First-principles data

formula; symmetry; system; method; density of states N(E) averaged over approximately EF ± 0.2 eV [states/eV per atom]; spin polarization near EF [%]; maximum site-projected spin moment [Bohr magnetons]
tetragonal Co4Ni4N; I4/mmm; +1.2% strain applied along the [001] axis; MS1; 0.610; -51.71; 1.699